We ran DFT (PBE) on a Ta-on-Zr substitution in BCZr2 (space group R-3m) (substituted fraction x = 1/14) and found that its substitution energy E_sub is -0.2 eV.
When the (11-20) surface of CoAuTl2Al2 (space group R-3m) (4.2 Å film) is calculated with DFT (PBE), the mean NN distance is 2.513 Å, the extent of the slab's atomic coordinates along the surface normal is 2.476 Å and the shortest nearest-neighbor distance is 2.384 Å.
When GeN4SiSn (space group P21/m) is calculated with PET-OMat-S (machine-learned potential), the elastic Debye temperature θD is 528.0 K.
We ran MACE-MPA-0 (machine-learned potential) on AlGaInO6Sc (space group R3) and found that its Voigt–Reuss–Hill shear modulus is 83.11 GPa, its Hill-averaged Young's modulus is 216.5 GPa, its elastic stiffness constant C11 is 314.5 GPa, its elastic stiffness constant C12 is 142.7 GPa, its elastic stiffness constant C13 is 111.0 GPa and its elastic stiffness constant C33 is 293.1 GPa.